Computed values

Li_i in trinickel silicide in Pm-3m, no. 221 was studied in optB86b-vdW on r2SCAN geometries (remark: not checked against measurements), where its E_sol(Li) vs. bulk Li equals 3.31 eV. An O atom (neighbours Ga at 1.81 Å (which has 4 O), Ga at 1.96 Å (5 O), Ga at 2.00 Å (5 O)) in amorphous Ga-Zn oxide (Ga:Zn = 5:1) (defect-free, quenched sample 6) was studied in DFT (r2SCAN) (remark: not checked against measurements; a learned potential made the glass), where its initial-state oxygen 1s core-electron binding energy minus its mean value in the film without defects equals 0.01 eV. a Ge dangling bond (back-bonds to two Ge and one Si) near the interface of SiO2 on strain-relaxed Si0.25Ge0.75(001) (0.5 Å into the Si0.25Ge0.75 from interface 2, total charge 0, reaction: Ge• + NH3 → Ge-NH2 + H) was studied in RPBE (remark: one path at one site in one model; the bonds that change differ from those named; the released atom ends up bonded, not free; not checked against measurements), where its transition-state energy relative to the isolated neutral dangling bond and gas-phase NH3 equals 1.46 eV and its relative energy of the final state (zero: separated neutral dangling bond and NH3 gas molecule) equals 1.20 eV. Within RPBE//r2SCAN+rVV10, the reaction Mg* + PF3(g) → Mg(PF3)* at a top Mg atom (originally bonded to 5 Cl) on MgCl2 (10-14) (1.56 nm² cell) (remark: not checked against measurements) is found to have a ΔE of ligand uptake of 0.08 eV. An ordered monolayer of the phosphonic acid C12H27O3P (R-PO(OH)2 → RPO3* + H2, R = dodecyl) on adsorbate-free Pt(111) surface (4.28 molecules per nm², 2 per cell) was studied in rev-vdW-DF2 (remark: not checked against measurements), where its grafting energy per molecule from the vapour onto the ungrafted surface (favourable when negative) equals -0.79 eV, its areal reaction energy ΔE/A (uncoated surface and gas as reference, ΔE < 0 favorable) equals -3.4 eV/nm² and its work function of the bare surface equals 5.99 eV. gaseous LaOCl (name: chlorooxolanthanum) was studied in G0W0@ωB97X-D3(BJ)//ωB97X-D3(BJ) (remark: not checked against measurements), where its EB of occupied level 1 (numbered from the HOMO, degenerate levels grouped) equals 9.1 eV, its EB of occupied level 2 (numbered from the HOMO, degenerate levels grouped) equals 9.5 eV, its EB of occupied level 3 (numbered from the HOMO, degenerate levels grouped) equals 9.8 eV, its EB of occupied level 4 (numbered from the HOMO, degenerate levels grouped) equals 10.6 eV, its EB of occupied level 5 (numbered from the HOMO, degenerate levels grouped) equals 11.0 eV and its EB of occupied level 6 (numbered from the HOMO, degenerate levels grouped) equals 21.5 eV. Al on Si's site next to N on C's site in 3C-SiC in F-43m (in its lowest form at each charge) was studied in hybrid DFT (HSE06) (remark: not checked against measurements), where its V_rel (q = 0) equals 0.5 Å³, its biaxial strain coefficient of the formation energy, (001) plane, tensile strain positive, charge state q = 0 equals -10 meV/%, its strain derivative of the defect formation energy for uniaxial stress along [110] (tensile strain positive), charge state 0, minimum over defect orientations equals -7 meV/% and its strain sensitivity of the defect formation energy under [110] uniaxial tensile stress, signed maximum over orientations (q = 0) equals -4 meV/%. Within PBEsol on r2SCAN geometries, In at an Ir site in a-Ir45Ta55 (mean over sites) (remark: not checked against measurements; a learned potential made the glass; only 2 sites gave a value; sites were chosen for an easy hop of the host's atom) is found to have an E_bind to an adjacent Ir vacancy (> 0 for attraction) of -0.02 eV. Within hybrid DFT (HSE06), V_O–H complex near the a-ZrO2/a-Al2O3 interface (5.4 Å into the amorphous ZrO2 from interface 1) (remark: one site in one model; a metastable level; the glass itself may hold the carrier; includes a wider rearrangement of the stack; its depth differs with its charge; this method missed its lab check) is found to have a trap energy ET − EV for the +1/0 transition, with respect to the a-ZrO2 valence band of 4.42 eV and a trap energy ET − EV for the 0/-1 transition, with respect to the a-ZrO2 valence band of 4.27 eV. Within transition-state theory on HSE06-D3(BJ)//r2SCAN+rVV10, the ligand transfer O* + SOF2 → O-SOF* + F*, which hands F to a top In atom (originally bonded to 5 O) on clean (111) surface of bixbyite In2O3 (1.78 nm² cell) (remark: not checked against measurements; a higher saddle may lie on the way; a ligand has nearly transferred in the adsorbed state) is found to have a base-10 logarithm of the forward rate constant in s⁻¹ at 150 °C, with the adsorbed state as the initial state of -0.2, a base-10 logarithm of the forward rate constant in s⁻¹ at 250 °C, with the adsorbed state as the initial state of 2.4 and a base-10 logarithm of the forward rate constant in s⁻¹ at 350 °C, with the adsorbed state as the initial state of 4.2. The Nb_Hf–H_i center in monoclinic hafnia in P2_1/c, no. 14 (charge +1, spin 1/2, about C1 symmetry, nucleus: O with 1 Nb at 2.09 Å and 3 Hf at 2.15 to 2.25 Å, 2.09 Å from the atom with the most spin) was studied in hybrid DFT (HSE06), where its isotropic ¹⁷O hyperfine constant A_iso equals -0.53 MHz, its ¹⁷O anisotropic hfi parameter (A∥ − a)/2 equals -6.47 MHz, its CQ(¹⁷O) equals -1.27 MHz, its asymmetry parameter η equals 0.80, its ∫(ρ↑ − ρ↓) dV over the atom's Voronoi cell equals 0.048 electrons and its site-projected net spin of p character (PAW sphere) equals 0.018 electrons. Within DFT (r2SCAN), nickel substituted for silicon at the coincidence interface between silicon-terminated CoSi2(111) and beta-Si3N4(0001) (one solute atom per 0.49 nm², matched at 4:1 surface cells, rotated by 0°, Si3N4 strained by -1.2% and -1.2%) (remark: not checked against measurements; an idealized interface, with no sites tried inside the Si3N4; depends on the coverage, as the cell is narrow) is found to have an energy of the solute at its most stable segregation site minus that on a substitutional site in bulk CoSi2 of -0.35 eV. Within PBEsol ΔSCF on r2SCAN+rVV10 geometries, an N atom (in C11H24N3Zr; bonded to 2 C and Zr; accepting an H bond from O; one of 2 alike) of reacted ZrCp(NMe2)3 (turned into C11H24N3Zr (with H from the slab, on O)) on Si(100)-(2×1), with one OH and one H on each dimer, and every OH on the same side of the row (coverage 0.85 per nm²) (remark: not checked against measurements; the surface is metastable, as it has a lower form; other products may be lower) is found to have a N 1s BE shift relative to the average over 3 N atoms with 2 C and one Zr neighbor in free ZrCp(NMe2)3 molecules of -0.74 eV. Within DFT (r2SCAN), P on In's site next to Se on P's site in zinc-blende InP in F-43m (in its lowest form at each charge) (remark: the pair may not be bound) is found to have a trap level Et − Ev (2+/+) of 0.03 eV, a ∂(ε(+2/+1) − E_VBM)/∂P of -4 meV/GPa and a rate of change with pressure of EC − ET for the (+2/+1) level of 89 meV/GPa. Within ωB97M-V/SMD//B3LYP-D4, wet-chemical Ge-Si bond oxidation in SiGe (Ge(SiH3)3-SiH3 cluster) by aqueous H2O2 containing HF (3 further explicit waters, etchant at 1 mol/L, its parts already together, multistep oxidation) (remark: this method missed its lab check; in ωB97M-V/SMD it lies below a neighboring minimum, so is no barrier from that side) is found to have a Gibbs free energy of the first transition state (Si-O bond formation and 2 H transfers) relative to the separated reactants at 25 °C of 97.2 kJ mol⁻¹. Within HSE06-D3(BJ)//r2SCAN+rVV10, the reaction Ba* + 2 F* + 2 CH3OH(g) → Ba vacancy + Ba(OCH3)2(g) + 2 HF(g) at a top Ba atom (originally bonded to 7 F) on BaF2 (111) (1.48 nm² cell) (remark: r2SCAN+rVV10 missed its lab check on which materials etch) is found to have an energy change of the overall reaction per etched atom of 7.31 eV. Ru on Al's site in ScAl7N8 in Cm (an ordered alloy, on the 2a site with 4 N neighbours at a mean 1.91 Å) was studied in hybrid DFT (HSE06) (remark: less sure for a partly filled d or f shell; a charge may not be stable; the host's gap may be too narrow), where its trap depth Ec − Et (2-/3-) equals 0.03 eV. Within rev-vdW-DF2//r2SCAN+rVV10, W(CO)6 adsorbed on bare rutile-phase TiO2(110) (coverage 0.87 per nm², intact) (remark: not checked against measurements; depends on the slab's thickness) is found to have a ΔE_ads (negative means binding) of -0.66 eV. An O atom (bonded to 4 Ga; to 3 Ga without the defect; 3.86 Å from the defect) at an O vacancy with one H 2.8 Å away (charge -1; as H on metal; the missing O was bonded to 3 In; the metals nearest to the vacant site are In at 1.9 Å, In at 2.0 Å, In at 2.5 Å, In at 3.1 Å and In at 3.2 Å) in amorphous phase of In-Ga-Zn-O with 4:2:3 cation stoichiometry was studied in DFT (r2SCAN) (remark: such values missed their lab check; a learned potential made the glass; metals trap two of the electrons, and in HSE06 such forms are almost never as stable as charge +1), where its ¹⁷O quadrupolar coupling constant C_Q equals -2.91 MHz and its electric field gradient asymmetry parameter equals 0.62. V_O–H complex near the a-La2O3/a-SiO2 interface (3.1 Å into the amorphous La2O3 from interface 1) was studied in hybrid DFT (HSE06) (remark: one site in one model; the passivant doesn't stay bonded at the defect), where its net spin moment, q = +3 equals 0.00 μ_B, its distance from the H atom to its nearest bonded neighbor, O, in the +3 charge state equals 0.988 Å and its intrinsic atomic orbital charge, H atom, q = +3 equals 0.34 e. Be on Al's site next to O on N's site in wurtzite AlN in P63mc (in its lowest form at each charge) was studied in DFT (r2SCAN) (remark: not checked against measurements), where its lowest eigenvalue of the elastic dipole tensor in charge state 0 (positive for lattice expansion) equals -7.4 eV, its middle principal value of the elastic dipole tensor Pij at q = 0 (positive = expands the crystal) equals -7.3 eV and its largest eigenvalue of the defect force-dipole tensor at charge 0 (positive when the defect expands the lattice) equals -0.9 eV. Si3H8(ads) → SiH3SiH2(ads) + SiH3(ads) on the Si-terminated (10-12) surface of NbSi2 at a CH3O precoverage of 7.8 nm⁻² (1.53 nm² cell) was studied in RPBE//rev-vdW-DF2 (remark: the surface itself rearranges; an adsorbed state may be short-lived; it may split as it lands; only an estimate, as no saddle converged; the reactant is unbound in this method, so this means little), where its activation energy from the adsorbed reactant equals 2.75 eV. the short-circuited TiN(111)/wz-Al0.67Sc0.33N(0001)/TiN(111) heterostructure with each electrode terminated by its Ti plane (8 cation planes thick, ordered alloy with zigzag chains of the rarer cation, rock-salt TiN strained to fit the film, abrupt single-domain model, with 1 N removed and 1 O added for each outermost cation at its top interface, polarized toward the top interface) was studied in TASK on r2SCAN+rVV10 geometries (remark: not checked against measurements; the electrode is strained by up to 5.6%; a band edge is near the Fermi level in r2SCAN+rVV10, so carriers may spill into the film), where its change in electron barrier height at the top interface relative to the stoichiometric interface equals -1.89 eV. Within LAK on r2SCAN geometries, an In atom (bonded to 6 O; 3.88 Å from the defect) at interstitial H (charge -1; as a hydroxyl; nearest metals Ga at 2.3 Å, In at 2.4 Å, In at 2.5 Å, In at 2.7 Å and In at 2.8 Å) in a-In-Ga-O (cation ratio In:Ga = 2:1) (remark: such values missed their lab check, which had only other elements; a learned potential made the glass; it may ionize in a larger cell; metals trap two of the electrons, and in HSE06 such forms are almost never as stable as charge +1; the sign means little, as η is near 1) is found to have a ¹¹⁵In nuclear quadrupole coupling constant (C_Q) of 156 MHz. One impact of a neutral 25 eV Ar atom on adsorbate-free Cu(100) (incident along the normal, aimed at a point 0.1 Å from the highest Cu atom, on a line that passes 0.10 Å from Cu at the top and 1.69 Å from Cu 1.8 Å below the top, slab at 0 K, depths below the host's highest atom, negative above it) was studied in r2SCAN molecular dynamics (remark: one trajectory, not a mean), where its potential energy gain after 1.2 fs equals -0.03 eV, its potential energy gain after 7.1 fs equals -0.03 eV, its potential energy gain after 13 fs equals 0.10 eV, its potential energy gain after 19 fs equals 1.19 eV, its potential energy gain after 25.5 fs equals 12.54 eV and its potential energy gain after 27 fs equals 16.02 eV. Within transition-state theory on RPBE with r2SCAN+rVV10's prefactor, In_1 on clean TaC(100) (remark: the same calculation in r2SCAN+rVV10 missed its lab check on barriers; only a scale, as the barrier is under 3 kT) is found to have a rate constant k_hop(400 °C) per path, easiest direction of 5.5e+10 s⁻¹. Within PBEsol ΔSCF on r2SCAN+rVV10 geometries, an O atom (in C9H21O3Ti; bonded to C and Ti; one of 2 alike) of the adsorbed product of the step O-H* + Ti(OiPr)4 → O-Ti(OiPr)3* + iPrOH on hydroxylated monoclinic ZrO2(001), with 7.5 bridging OH per nm² (coverage 0.93 per nm²) (remark: not checked against measurements; the product may have lower forms) is found to have a ΔEB(O 1s) relative to O bonded to C and Ti in the free TTIP molecule of -0.53 eV. Within PBEsol on HSE06 geometries, Co_Al in corundum (aluminum oxide) (charge +1, spin 1/2, about C3 symmetry) is found to have a total spin-up minus spin-down population of the Al atoms of 0.01 electrons, a total spin-up minus spin-down population of the Co atoms of 0.75 electrons and a total spin-up minus spin-down population of the O atoms of 0.23 electrons. The band of the bend of OH bonded to two Zn (mixed with the bend of OH bonded to Ga; the higher in wavenumber of 2 such; one mode per cell) at the reacting site after the step O-H* + AlMe3 → O-AlMe2* + CH4 on a-InGaZnO4 terminated by OH at an areal density of 6.9 nm⁻² (1.2 nm² cell) was studied in r2SCAN+rVV10 (remark: one small patch, and a learned potential made the glass; the product may have lower forms), where its fraction of the band's vibrational character from the assigned motion equals 51 %. Mo((CH3)3CN)2(N(CH3)2)2 adsorbed on Si-terminated tetragonal MoSi2(112) precovered with 3.6 I per nm² (1.65 nm² cell) was studied in rev-vdW-DF2, where its d(N_ads–Si_surf), shortest equals 1.88 Å, its longest carbon-carbon bond length in the adsorbate equals 1.54 Å, its maximum Mo-N bond length within the adsorbate equals 2.27 Å and its maximum C-N bond length within the adsorbate equals 1.49 Å. Within r2SCAN+rVV10, the polar Pca2₁ phase of HfO2 with 12.5 cat.% Gd and F on 6.25% of anion sites (stress-free, one quasi-random Hf28Gd4O60F4 cell, uniform polarization reversal with oxygen crossing the cation planes, through Pbcm) (remark: 4f levels left out) is found to have a transition-state cell volume normalised by the number of cation sites of 33.55 Å³ and a theoretical band-gap energy (at the transition state) of 4.69 eV. Within rev-vdW-DF2, an ordered monolayer of the carboxylic acid C12H24O2 (R-COOH → RCOO* + ½ H2, R = undecyl) on adsorbate-free Ni(111) surface (4.81 molecules per nm², 1 per cell) (remark: this kind of calculation missed its lab check; such changes were mostly too negative) is found to have a coating-induced work function change of -1.46 eV.